{"formula": "Ca2NiPtP2", "sg": "Pmc2_1, orthorhombic", "case": "along: 0 0 1", "xc": "r²SCAN", "ideal tensile strength σ_ideal [GPa]": 7.6, "strain at ultimate tensile strength (UTS) [%]": 6}
{"formula": "β-K2SO4-type Ba2SiO4", "case": "along: 0 0 1", "xc": "r²SCAN+rVV10", "ideal tensile strength σ_ideal [GPa]": 6.4, "strain at ultimate tensile strength (UTS) [%]": 16}